Simulation summary

Crystal & Space group & System & Theory & Remark & Result \\
\hline
Na₂AgF₃ & P-3m1, trigonal & - & WC & - & C33 95.99 GPa; C44 4.20 GPa; isotropic Poisson ratio (VRH) 0.411 \\
InAlPAs & P3m1, trigonal & - & r2SCAN & - & C33 151.9 GPa; C44 30.81 GPa; isotropic Poisson ratio (VRH) 0.275; theoretical Vickers hardness (Hv, empirical model) 5.764 GPa; longitudinal sound velocity vl (polycrystalline) 5.385 km/s; polycrystalline transverse sound velocity 3.000 km/s \\
TiW₆Al & R-3m, rhombohedral & - & HSE06 & - & C33 455.6 GPa; C44 82.55 GPa; isotropic Poisson ratio (VRH) 0.341; longitudinal sound velocity vl (polycrystalline) 5.022 km/s; polycrystalline transverse sound velocity 2.469 km/s; Debye temperature derived from elastic moduli 330.2 K \\
La₂TiZnAs₂O₂ & P-4m2, tetragonal & - & PBEsol & - & C33 111.0 GPa; C44 36.85 GPa; isotropic Poisson ratio (VRH) 0.275; longitudinal sound velocity vl (polycrystalline) 4.734 km/s; polycrystalline transverse sound velocity 2.637 km/s; Debye temperature derived from elastic moduli 330.0 K \\
ScSH & P-6m2 & - & PBEsol & - & C33 254.5 GPa; C44 92.19 GPa; isotropic Poisson ratio (VRH) 0.181; longitudinal sound velocity vl (polycrystalline) 8.182 km/s; polycrystalline transverse sound velocity 5.104 km/s; Debye temperature derived from elastic moduli 731.1 K \\
PbBi₂O₆ & P-31m, trigonal & - & WC & - & C33 70.11 GPa; C44 35.40 GPa; isotropic Poisson ratio (VRH) 0.311; longitudinal sound velocity vl (polycrystalline) 3.879 km/s; polycrystalline transverse sound velocity 2.030 km/s; Debye temperature derived from elastic moduli 266.9 K \\
BSe & R3m, rhombohedral & - & rev-vdW-DF2 & - & C33 34.91 GPa; C44 9.97 GPa; isotropic Poisson ratio (VRH) 0.201 \\
Ru₅Au & P4/mmm, tetragonal & - & HSE06 & - & C33 406.1 GPa; C44 160.9 GPa; isotropic Poisson ratio (VRH) 0.279; longitudinal sound velocity vl (polycrystalline) 5.942 km/s; polycrystalline transverse sound velocity 3.292 km/s; Debye temperature derived from elastic moduli 453.5 K \\
Nb₂Se & P4/nmm, tetragonal & - & GFN1-xTB (tight binding) & doubtful: it relaxed to a cell whose proportions differ from the given one's by over 8% & C33 121.1 GPa; C44 35.76 GPa; isotropic Poisson ratio (VRH) 0.265 \\
ScAl₆GaN₈ & P3m1, trigonal & - & r2SCAN & - & C33 358.4 GPa; C44 68.72 GPa; isotropic Poisson ratio (VRH) 0.290; longitudinal sound velocity vl (polycrystalline) 9.452 km/s; polycrystalline transverse sound velocity 5.142 km/s; Debye temperature derived from elastic moduli 767.9 K \\
ScHfNi4Al2 & P-6m2 & - & r2SCAN & - & C33 207.7 GPa; C44 55.14 GPa; isotropic Poisson ratio (VRH) 0.323; longitudinal sound velocity vl (polycrystalline) 5.482 km/s; polycrystalline transverse sound velocity 2.802 km/s; Debye temperature derived from elastic moduli 385.1 K \\
WCu₂Zn & P4/mmm, tetragonal & - & HSE06 & - & C33 195.9 GPa; C44 116.4 GPa; isotropic Poisson ratio (VRH) 0.303; longitudinal sound velocity vl (polycrystalline) 4.762 km/s; polycrystalline transverse sound velocity 2.530 km/s; Debye temperature derived from elastic moduli 355.2 K \\
LaCdPSe & R-3m, rhombohedral & - & r2SCAN & - & C33 20.10 GPa; C44 8.10 GPa; isotropic Poisson ratio (VRH) 0.280; longitudinal sound velocity vl (polycrystalline) 2.977 km/s; polycrystalline transverse sound velocity 1.645 km/s; Debye temperature derived from elastic moduli 179.6 K \\
La₄Zn₃ & R-3, rhombohedral & - & r2SCAN & - & C33 70.41 GPa; C44 12.07 GPa; isotropic Poisson ratio (VRH) 0.352; longitudinal sound velocity vl (polycrystalline) 3.087 km/s; polycrystalline transverse sound velocity 1.474 km/s; Debye temperature derived from elastic moduli 163.8 K \\
CdLa₅S₈ & I-4, tetragonal & - & PBEsol & - & C33 137.9 GPa; C44 28.00 GPa; isotropic Poisson ratio (VRH) 0.316; longitudinal sound velocity vl (polycrystalline) 4.533 km/s; polycrystalline transverse sound velocity 2.350 km/s; Debye temperature derived from elastic moduli 276.4 K \\
HfTiCo₂Ge₄ & P4mm, tetragonal & - & HSE06 & - & C33 218.4 GPa; C44 100.5 GPa; isotropic Poisson ratio (VRH) 0.235; longitudinal sound velocity vl (polycrystalline) 5.492 km/s; polycrystalline transverse sound velocity 3.231 km/s; Debye temperature derived from elastic moduli 433.6 K \\
TiAuAg & I4mm, tetragonal & fixed ScAuAg cell & r2SCAN & - & C33 152.6 GPa; C44 46.54 GPa; maximum local spin moment 0.642 Bohr magnetons \\
Cu3NbS4 & I-42m & - & PBEsol & - & C33 109.3 GPa; C44 18.06 GPa; isotropic Poisson ratio (VRH) 0.415; longitudinal sound velocity vl (polycrystalline) 4.903 km/s; polycrystalline transverse sound velocity 1.866 km/s; Debye temperature derived from elastic moduli 239.6 K \\
SrAg₂S₂ & I4/mmm, tetragonal & - & r2SCAN & - & C33 114.5 GPa; C44 6.31 GPa; isotropic Poisson ratio (VRH) 0.376; longitudinal sound velocity vl (polycrystalline) 3.943 km/s; polycrystalline transverse sound velocity 1.758 km/s; Debye temperature derived from elastic moduli 212.4 K \\
Mo₄AlGeC₂ & P-6m2, hexagonal & - & PBEsol & - & C33 359.0 GPa; C44 126.2 GPa; isotropic Poisson ratio (VRH) 0.284; longitudinal sound velocity vl (polycrystalline) 6.639 km/s; polycrystalline transverse sound velocity 3.647 km/s; Debye temperature derived from elastic moduli 514.0 K \\
RbLi2BiCl6 & R-3 & - & r2SCAN & - & C33 23.10 GPa; C44 5.25 GPa; isotropic Poisson ratio (VRH) 0.288; longitudinal sound velocity vl (polycrystalline) 3.007 km/s; polycrystalline transverse sound velocity 1.641 km/s; Debye temperature derived from elastic moduli 175.4 K \\
B₂PSb & R3m, rhombohedral & - & PBEsol & - & C33 320.1 GPa; C44 96.97 GPa; isotropic Poisson ratio (VRH) 0.175; theoretical Vickers hardness (Hv, empirical model) 16.10 GPa; longitudinal sound velocity vl (polycrystalline) 7.396 km/s; polycrystalline transverse sound velocity 4.641 km/s \\
SrTlO₆Br & P312, trigonal & fixed SrTlO₆I cell & HSE06 & - & C33 77.41 GPa; C44 24.23 GPa; isotropic Poisson ratio (VRH) 0.293; longitudinal sound velocity vl (polycrystalline) 4.400 km/s; polycrystalline transverse sound velocity 2.379 km/s; Debye temperature derived from elastic moduli 318.5 K \\
Nb₃Al₂Mo₄ & P-3m1, trigonal & - & PBEsol & - & C33 335.8 GPa; C44 65.66 GPa; isotropic Poisson ratio (VRH) 0.337; longitudinal sound velocity vl (polycrystalline) 5.934 km/s; polycrystalline transverse sound velocity 2.944 km/s; Debye temperature derived from elastic moduli 390.2 K \\